Compound & Space group & System & Method & Remark & Isotropic ⁷⁷Se hyperfine coupling a [MHz] & Axial ⁷⁷Se hyperfine coupling b (A∥ = a + 2b) [MHz] \\
\hline
cubic AsGa & - & Se–O defect pair (SeAs–OAs), charge +1, spin 1/2, about Cs symmetry, nucleus: Se with 4 Ga at 2.54 to 2.58 Å, part of the defect, 2.58 Å from the atom with the most spin & PBEsol on HSE06 geometries & this charge is never the stable one; the isotropic part lacks core polarization; in a test radical the isotropic part was over 25% off the all-electron value & 68.4 & 20.0 \\
diamond cubic Si & Fd-3m & Se on Si's site next to interstitial F, charge 0, spin 1/2, about Cs symmetry, nucleus: Se with 3 Si at 2.41 to 2.42 Å and 1 F at 2.50 Å, part of the defect, 2.42 Å from the atom with the most spin & PBEsol on HSE06 geometries & probably depends on the cell's size; sensitive to the k-mesh; the isotropic part lacks core polarization; in a test radical the isotropic part was over 25% off the all-electron value & 394 & 17.4 \\
C & Fd$\bar{3}$m & substitutional Se impurity (SeC), charge -1, spin 1/2, about Cs symmetry, nucleus: Se with 4 C at 1.84 to 1.87 Å, part of the defect and with the most spin & PBEsol on HSE06 geometries & this charge is never the stable one; probably depends on the cell's size; the isotropic part lacks core polarization; in a test radical the isotropic part was over 25% off the all-electron value & -36.6 & 97.3 \\